{"compound": "trigonal Ga2AlP3(11-20) surface", "space_group": "P3m1", "system": "7.8 Å slab", "method": "PET-OMAD-S (machine-learned potential)", "E_surf [J/m2]": 0.92}
{"compound": "C49 TiSi2", "space_group": "Cmcm", "system": "(001) surface, 3.6 Å film", "method": "PBE", "E_surf [J/m2]": 1.68}
{"compound": "orthorhombic ordered Hf0.5Ti0.5Si2(0 1 0) surface", "space_group": "Amm2", "system": "3.6 Å slab", "method": "PET-MAD-S 1.6 (machine-learned potential)", "E_surf [J/m2]": 1.92}
{"compound": "RbLaF4", "space_group": "R-3m", "system": "(11-20) surface, 4.2 Å film", "method": "LDA", "E_surf [J/m2]": 0.45}
{"compound": "ZrHf3O8", "space_group": "Cmmm", "system": "(010) surface, 6.9 Å film", "method": "LDA", "E_surf [J/m2]": 1.12}
{"compound": "wurtzite AlAs", "space_group": "P63mc", "system": "(11-20) surface, 6.1 Å film", "method": "r2SCAN", "remark": "doubtful: it includes the strain energy of another functional's geometry", "E_surf [J/m2]": 0.83}
{"compound": "tetragonal Mo2Cr(1 1 0) surface", "space_group": "I4/mmm", "system": "4.3 Å slab", "method": "PBEsol", "remark": "doubtful", "E_surf [J/m2]": 3.12}
{"compound": "orthorhombic Si2CN4(1 0 0) surface", "space_group": "Aea2", "system": "11.1 Å slab", "method": "PET-OMat-S (machine-learned potential)", "E_surf [J/m2]": 1.21}
{"compound": "trigonal AlCu2InO4(11-20) surface", "space_group": "P-3m1", "system": "4.7 Å slab", "method": "MACE-MPA-0 (machine-learned potential)", "E_surf [J/m2]": 0.89}
{"compound": "FeO", "space_group": "P42/mmc", "system": "(101) surface, 4.8 Å film", "method": "revPBE", "remark": "not the ground state; doubtful: it includes the strain energy of another functional's geometry", "E_surf [J/m2]": 0.22}
{"compound": "orthorhombic Ti2HfCN2(0 1 0) surface", "space_group": "Imm2", "system": "6.5 Å slab", "method": "r2SCAN", "E_surf [J/m2]": 1.63}
{"compound": "monoclinic TiGeSi(0 1 0) surface", "space_group": "P21/c", "system": "7.3 Å slab", "method": "PBEsol", "E_surf [J/m2]": 2.08}
{"compound": "o-HfO2(0 1 0) surface", "space_group": "Pca21", "system": "10.0 Å slab", "method": "r2SCAN", "E_surf [J/m2]": 2.15}
{"compound": "rhombohedral AgAl(11-20) surface", "space_group": "R-3m", "system": "5.9 Å slab", "method": "PBE", "E_surf [J/m2]": 0.79}
{"compound": "CuZnS2", "space_group": "P3m1", "system": "(11-20) surface, 5.6 Å film", "method": "r2SCAN", "remark": "doubtful: it includes the strain energy of another functional's geometry", "E_surf [J/m2]": 0.56}
{"compound": "orthorhombic Ag2Se(0 0 1) surface", "space_group": "P212121", "system": "3.8 Å slab", "method": "PBE", "E_surf [J/m2]": 0.23}